DFT results

CsMnO4 (Pnma) by DFT-r2SCAN → absolute value of eQV_zz/h at the manganese nucleus 5.44 MHz, max. NQR freq. (Mn) 1.59 MHz